{"compound": "monoclinic ZrSe2Cl2", "space_group": "C2/m", "system": "atomically thin sheet, 2-layer stack", "method": "TASK", "electron affinity [eV]": 4.02}
{"compound": "NaTaOCl4", "space_group": "C2/m", "system": "sheet, 1 layer", "method": "r2SCAN+D3(BJ)", "electron affinity [eV]": 4.93}
{"compound": "orthorhombic MoRh2", "space_group": "Cmcm", "system": "neutral Rh-on-Mo antisite (RhMo), periodic cell with 36 atoms", "method": "GGA-PBEsol", "density of states within about 0.4 eV of the Fermi level [states/eV per atom]": 0.783}
{"compound": "Pb3SnS3Se", "space_group": "R3m", "system": "neutral S-on-Se antisite, 32-atom cell, from the pure elements", "method": "MACE-MPA-0 (machine-learned potential)", "defect formation energy [eV]": 0.05}
{"compound": "orthorhombic Ag2SnSTe2", "space_group": "Cmc21", "method": "r2SCAN+D3(BJ)", "median energy of the optical transitions [eV]": 3.291}
{"compound": "tetragonal La2Ir4AsP3", "space_group": "P-4m2", "system": "neutral Ir vacancy (VIr) (site 3 of 3), periodic cell with 30 atoms", "method": "HSE12s", "density of states within about 0.4 eV of the Fermi level [states/eV per atom]": 0.287}
{"compound": "triclinic KAsS3", "space_group": "P1", "system": "substitutional Se impurity at the S site (SeS) (2-fold site), substitution level 1/18", "method": "HSE", "lattice constant a [Å]": 4.635, "lattice constant b [Å]": 7.935, "lattice constant c [Å]": 7.814, "mean distance from the doped site to its nearest neighbour [Å]": 2.184, "change in volume per atom [%]": 0.766}
{"compound": "triclinic Sc6GeAs2Te3", "space_group": "P-1", "system": "neutral Ge-on-Sc antisite (GeSc) (next to 2 As, 1 Ge and 3 Te), 36-atom supercell, referenced to the pure elements", "method": "HSE", "remark": "doubtful: it includes the strain energy of another functional's geometry", "defect formation energy [eV]": 2.90}
{"compound": "monoclinic Sc5TiAs6", "space_group": "C2/m", "system": "(0 1 0) surface plane, 17.0 Å thick", "method": "BEEF-vdW", "density of states within about 0.2 eV of the Fermi level [states/eV per atom]": 0.298}
{"compound": "hexagonal Na2TaVSe4", "space_group": "P-6m2", "method": "HSE", "remark": "doubtful: the gap is so narrow that the bands may be crossed or inverted", "calculated smallest direct gap [eV]": 0.020}
{"compound": "B20 NiSi", "space_group": "P213", "method": "r²SCAN", "lattice constant a [Å]": 4.465, "density [g/cm³]": 6.476, "mean distance to the nearest neighbour [Å]": 2.334, "shortest distance between two atoms [Å]": 2.334, "lab value": "NiSi (Pnma): density 5.927 g/cm³ (X-ray)"}
{"compound": "triclinic HgHI", "space_group": "P1", "system": "atomically thin sheet, layer count 1", "method": "PBEsol+D3(BJ)", "remark": "doubtful", "hole mass (harmonic mean over directions) [m_e]": 3.328}
{"compound": "trigonal Nb2MoCN2", "space_group": "P3m1", "system": "neutral N-on-C antisite (NC), periodic cell with 24 atoms", "method": "r²SCAN", "mean outward shift of the defect site's first shell of neighbours [Å]": 0.000, "largest shift of a host atom [Å]": 0.010}
{"compound": "tetragonal Sr2PtAuAl12", "space_group": "I4/mmm", "method": "PET-MAD-S 1.6 (machine-learned potential)", "energy of formation [eV per atom]": -0.44}
{"compound": "tetragonal WPd6Ga", "space_group": "P4/mmm", "method": "r2SCAN-L", "volume [Å³ per atom]": 15.1}
{"compound": "Cs3MnI5", "space_group": "I4/mcm", "method": "r2SCAN+rVV10", "calculated widest gap near the Fermi level [eV]": 3.137, "calculated gap between filled and empty levels [eV]": 3.137}